Calculated properties

We ran HSE on rhombohedral Bi2SbTe(10-10) (R-3m) (film thickness 6.6 Å) and found that its work function is 4.5 eV.
We ran BEEF-vdW on orthorhombic Mg2Zn3Ga4(110) (Fmmm) (film thickness 8.8 Å) (remark: doubtful: the cells may differ in a second way, such as a distortion that only some of them made, so their differences needn't come from the stated change) and found that its work function is 4.1 eV.